First-principles data

formula  space group  method  unscreened free-electron (Drude) plasma energy [eV]  lowest of the three principal unscreened plasma energies [eV]  lowest bulk plasmon energy [eV]  percentage of solar radiation absorbed by an opaque slab [%]  visible transmittance T_vis at a film thickness of 10 nm [%]  width of the hyperbolic frequency range [eV]
hexagonal Nb3SeS3  P6_3/m, no. 176  r2SCAN  1.57  0.77  9.15  61  32  0.00